Simulation summary

Task: estimate the SevenNet-0+D3(BJ) (machine-learned potential) result for Ag2MnWO6 (space group R3) (remark: without LO-TO splitting).
Answer: highest Γ-point phonon frequency 705 cm⁻¹

Q: What does PET-OMat-S (machine-learned potential) give for PbWS2Se2 (space group C2/m, no. 12) (remark: doubtful: it includes the strain energy of another functional's geometry)?
A: The formation enthalpy is -0.26 eV/atom.

Task: estimate the optB88-vdW result for TiCrP (space group P-62m, no. 189) (+2.4% biaxial strain parallel to (0001), zero out-of-plane strain).
Answer: electronic DOS in a window of about ±0.2 eV centered on the Fermi energy 0.569 states/eV per atom

Q: What does r2SCAN+SOC give for B20 PtAl (space group P213, no. 198) (+1% axial strain in the [110] direction)?
A: The volume is 14.5 Å3/atom.

Q: What does HSE03 give for Ta2MoO6 (space group P-31m, no. 162)?
A: The volume is 11.8 Å3/atom.

Q: What does BEEF-vdW give for Sc2NiB4 (space group Ibam, no. 72) (cell parameters taken from Sc2NiC4)?
A: The electronic DOS in a window of about ±0.4 eV centered on the Fermi energy is 0.455 states/eV per atom.

Q: What does GGA-PBEsol give for Y2ScGaN4 (space group Cmmm, no. 65) (cell parameters taken from Y2ScInN4)?
A: The G_Hill is 69.14 GPa, the E_Hill is 178.8 GPa, the Hill-averaged Poisson ratio is 0.293, the polycrystalline P-wave velocity is 6.561 km s⁻¹ and the isotropic aggregate V_S is 3.550 km s⁻¹.

Q: What does SevenNet-0 (machine-learned potential) give for Ta4Al23 (space group P63/mmc)?
A: The lowest ω_opt(Γ) (< 0 if imaginary) is 34.39 cm⁻¹.

Q: What does WC give for Ga4As3Bi (space group P-43m, no. 215)?
A: The volume is 25.4 Å3/atom.

Q: What does DFT-LDA give for Ta4Ni (space group I4/m, no. 87) (cell parameters taken from Ta4Pd)?
A: The electronic DOS in a window of about ±0.2 eV centered on the Fermi energy is 1.135 states/eV per atom.

Q: What does N12 give for hexagonal europium(III) chloride?
A: The net spin moment is 1.50 μB/atom.

Task: estimate the GGA-PBEsol result for AuAgPd2In2 (space group P3m1, no. 156) (+2% biaxial strain parallel to (0001)).
Answer: electronic DOS in a window of about ±0.2 eV centered on the Fermi energy 0.383 states/eV per atom and mean in-plane stress (negative in compression) 4.887 GPa

Task: estimate the GGA-PBEsol result for alpha-CsReO4 (space group I41/amd).
Answer: calculated E_g 4.16 eV

Q: What does r2SCANh give for Hf3PtS2Se6 (space group P2/m, no. 10)?
A: The calculated E_g is 0.94 eV.

Task: estimate the HSE06 hybrid DFT result for Sr8NbRuO12 (space group R-3).
Answer: net spin moment 0.05 μB/atom

Q: What does SevenNet-0 (machine-learned potential) give for CaYB2Se6 (space group R-3)?
A: The lowest ω_opt(Γ) (< 0 if imaginary) is -32.07 cm⁻¹.

Q: What does GGA-PBEsol give for Ba2CuPd3Zn4 (space group C222, no. 21)?
A: The formation enthalpy is -0.36 eV/atom.

Task: estimate the GGA-PBEsol result for CoMn2NbO6 (space group P1).
Answer: volume 10.4 Å3/atom

Q: What does HSE06 hybrid DFT give for Sr2FeAsO6 (space group I4/m) (spins ferromagnetic)?
A: The energy at which optical absorption first reaches 10 per micrometre is 3.761 eV, the optical reflectance for 589 nm light is 15.51 %, the RI at 589 nm is 2.299, the k (589 nm) is 0.000, the RI at 193 nm is 1.948 and the k (193 nm) is 0.614.

Q: What does HSEsol give for TiIr5 (space group F-43m, no. 216)?
A: The calculated E_g is 0.00 eV.

Q: What does GGA-PBEsol give for Sr2CuWO6 (strontium copper tungstate) (space group C2/m, no. 12)?
A: The net spin moment is 0.10 μB/atom.

Task: estimate the GGA-PBEsol result for Al4Ti3O12 (space group R-3, no. 148).
Answer: calculated E_g 2.67 eV

Task: estimate the r2SCAN meta-GGA result for Pb2H3Cl (space group P-3m1, no. 164) (cell parameters taken from Pb2H3Br).
Answer: mean nearest-neighbour distance 2.420 Å and mean bond length between the Cl site and its 14 nearest neighbours 3.499 Å

Q: What does PET-OMat-S (machine-learned potential) give for Cs2NaLi2Br5 (space group P-1, no. 2)?
A: The isotropic aggregate V_S is 1.106 km s⁻¹ and the Debye characteristic temperature from elastic data is 110.6 K.

Task: estimate the PET-OMAD-S (machine-learned potential) result for ZrTi5AlP2 (space group Amm2, no. 38).
Answer: formation enthalpy -0.71 eV/atom

Q: What does r2SCAN meta-GGA give for Rb2TiBrCl5 (space group I4mm)?
A: The volume is 28.6 Å3/atom.

Q: What does SevenNet-0 (machine-learned potential) give for Sc2CdS4 (space group Fd-3m, no. 227)?
A: The formation enthalpy is -1.58 eV/atom.

Q: What does r2SCAN meta-GGA give for CrMnPt6 (space group P4/mmm) (+2% biaxial strain in the (110) plane)?
A: The electronic DOS in a window of about ±0.2 eV centered on the Fermi energy is 1.112 states/eV per atom, the spin polarisation near the Fermi level is 40.29 %, the maximum local spin moment is 4.110 Bohr magnetons and the mean in-plane stress (negative in compression) is 7.317 GPa.

Task: estimate the r2SCAN meta-GGA result for ramsdellite TiO2 (space group Pnma) (+1.2% uniaxial strain along [001]).
Answer: calculated lowest direct bandgap 3.078 eV
Measurements on unstrained TiO2 (anatase, I41/amd) find a smallest direct gap of 3.5 eV.

Task: estimate the r2SCAN meta-GGA result for AgInSn (space group C2/m, no. 12).
Answer: electronic DOS in a window of about ±0.2 eV centered on the Fermi energy 0.435 states/eV per atom

Q: What does r2SCAN meta-GGA give for Y4AlS3 (space group I4/mmm, no. 139)?
A: The electronic DOS in a window of about ±0.2 eV centered on the Fermi energy is 0.248 states/eV per atom, the G_Hill is 51.41 GPa, the E_Hill is 126.8 GPa, the elastic stiffness constant C11 is 190.5 GPa, the elastic stiffness constant C12 is 24.43 GPa and the elastic stiffness constant C13 is 23.02 GPa.

Q: What does GGA-PBEsol give for Al5N3As2 (space group R3m, no. 160)?
A: The formation enthalpy is -0.73 eV/atom.